Simulation summary

## substitutionally Mo-doped MgZnO2 (Pmc21, 12.5% of Zn sites, 2.6×10²¹ cm⁻³), ordered alloy, periodic neutral dopants, undoped r2SCAN lattice, site symmetry m, no SOC
r2SCAN meta-GGA results
remark: not checked against measurements; the host is distorted throughout the cell; another form is close in energy, and other methods may prefer it; the conduction band edge is ill-defined
shift on doping of the lowest level into which the conduction band edge splits (minority spin): -1.445 eV
spectral weight of the lowest level into which the conduction band edge splits (minority spin): 33 %
shift on doping of the second-lowest level into which the conduction band edge splits (minority spin): 1.206 eV
spectral weight of the second-lowest level into which the conduction band edge splits (minority spin): 40 %
shift on doping of the third-lowest level into which the conduction band edge splits (minority spin): 1.890 eV
spectral weight of the third-lowest level into which the conduction band edge splits (minority spin): 11 %

## As1 Ga1, tin-for-arsenic substitution (Sn_As), total magnetic moment 1 μB for q = 0 and 0 μB for q = -1
DD-r2SCAN + one-dimensional multiphonon theory with HSE06 coupling results
remark: from an extrapolated curve; near or past the s-wave limit, so it only shows fast capture; such values missed their lab check badly, and real capture can be far faster
direct multiphonon capture cross-section at 300 K (hole capture at charge -1): 3.7e-14 cm²

## elementary step SiH3CH3* → CH3* + SiH3* over the Si termination of TaSi2(10-12) covered by an additional 11.8 Si atoms per nm², surface cell area 1.53 nm²
optB88-vdW//rev-vdW-DF2 results
remark: not checked against measurements
reaction energy (each species adsorbed separately): -1.08 eV

## Sc(C4H5O6)(H2O)6²⁺ (aq), dodecahedral, singlet, ligand bound by 1 alcohol OH and 1 carboxyl O, protonated at alcohol O, carboxyl O and coordinated alcohol O; ligand, in any protonation state: L-tartrate
B3LYP-D4/C-PCM with 12 explicit outer waters results
mean bond length from Sc to the ligand's alcohol OH: 2.185 Å
mean bond length from Sc to the ligand's carboxyl O: 2.232 Å
mean bond length from Sc to water: 2.266 Å
number of hydrogen bonds donated to the outer waters: 11
number of hydrogen bonds accepted from the outer waters: 5

## W(110) with an adatom, reaction W(CO)2* → W(CO)2(g) at the added W atom (originally bonded to 4 W), 1.77 nm² surface cell
r2SCAN+rVV10 results
remark: not checked against measurements; a state may be metastable
desorption energy of the etch product: 8.37 eV

## amorphous InGaO_x (In/Ga = 1/1), Ga atom (neighbours O at 1.83, 1.85 and 1.86 Å; H at 1.64 Å; nearest metal In at 3.17 Å; 1.64 Å from the defect) at an O vacancy holding one H (charge -1; as H on metal; the missing O was bonded to 1 In and 2 Ga; nearest metals Ga at 1.7 Å, In at 2.0 Å, Ga at 3.0 Å, Ga at 3.5 Å and Ga at 3.5 Å)
r2SCAN meta-GGA results
remark: not checked against measurements; a learned potential made the glass; it may ionize in a larger cell; metals trap two of the electrons, and in HSE06 such forms are almost never as stable as charge +1; includes a lasting rearrangement of the glass; without the cell's charged background, about 0.2 eV higher per unit of positive charge; with the core hole its sign may differ
initial-state Ga 1s binding-energy shift (relative to its element's mean in the defect-free film): 0.84 eV
initial-state Ga 1s binding-energy shift (relative to the same atom without the defect): 0.90 eV

## surface step Al(CH3CH(CH2)CH3)(Cp)* → Al(Cp)* + CH3CH(CH2)CH3* on the Al-terminated NiAl(100) surface
rev-vdW-DF2 results
remark: this method puts whole depositions too far uphill; an adsorbate's ring lies on the surface, and has nearly left its metal
reaction energy (each species adsorbed separately): -0.35 eV

## baddeleyite (ZrO2), hafnium–germanium complex (Hf_Zr–Ge_Zr), charge +1, spin 1/2, about C1 symmetry, nucleus: O with 3 Zr at 2.15 to 2.27 Å and 1 Hf at 2.26 Å, 2.52 Å from the atom with the most spin
DD-PBE0 on HSE06 geometries results
isotropic ¹⁷O hyperfine coupling a: -5.32 MHz
axial ¹⁷O hyperfine coupling b (A∥ = a + 2b): -4.19 MHz
quadrupole coupling eQVzz/h of ¹⁷O: -0.67 MHz
net spin on the atom (in its Voronoi cell): 0.021 electrons

## Mg1 O1, zirconium-for-magnesium substitution (Zr_Mg), charge +1, spin 1/2, about D4h symmetry, nucleus: O with 5 Mg at 2.06 to 2.14 Å and 1 Zr at 2.18 Å, 2.18 Å from the atom with the most spin, mean of 4 alike
PBEsol on HSE06 geometries results
isotropic ¹⁷O hyperfine coupling a: 1.44 MHz
axial ¹⁷O hyperfine coupling b (A∥ = a + 2b): -7.02 MHz
quadrupole coupling eQVzz/h of ¹⁷O: -0.90 MHz
net spin on the atom (in its Voronoi cell): 0.064 electrons

## O interstitial in amorphous Ga-Zn-O (Ga:Zn = 2:1), at a site where it rests at charge 0 as a peroxide ion, with O bonded to Ga at 1.90 Å, and O bonded to Zn at 2.05 Å, Zn at 2.08 Å, Ga at 2.19 Å, Fermi level at the conduction band minimum, against ½O2
HSE06 (relaxed in HSE06) results
remark: a learned potential made the glass; not checked against measurements, and a related check on crystals missed; one site in one model
formation energy (charge 0): 0.85 eV

## amorphous In-Zn oxide (In:Zn = 2:1), In atom (bonded to 5 O; to 6 O without the defect; 2.54 Å from the defect) at an O vacancy (charge +2; the missing O was bonded to 4 In; nearest metals In at 2.1 Å, In at 2.3 Å, In at 2.5 Å, In at 2.6 Å and In at 3.3 Å)
HSE06 on r2SCAN geometries results
remark: such values missed their lab check, which had only other elements; a learned potential made the glass
quadrupole coupling C_Q of ¹¹⁵In: 289 MHz

## gaseous PMe2(NHtBu), name: (tert-butylamino)dimethylphosphine
binary-encounter-Bethe (BEB) theory on G0W0 levels//ωB97X-D3(BJ) results
remark: not checked against measurements
electron-impact ionization rate coefficient (Maxwellian electrons, kT = 2 eV): 7.8e-16 m³/s
electron-impact ionization rate coefficient (Maxwellian electrons, kT = 3 eV): 5.7e-15 m³/s
electron-impact ionization rate coefficient (Maxwellian electrons, kT = 5 eV): 3.5e-14 m³/s
electron-impact ionization rate coefficient (Maxwellian electrons, kT = 10 eV): 1.8e-13 m³/s